DFT (r2SCAN) run on WVNbTi (F-43m) finished: V/N = 16.2 A^3/atom
DFT (r2SCAN) run on LaNi2Ga5 (Immm) finished: V/N = 16.8 A^3/atom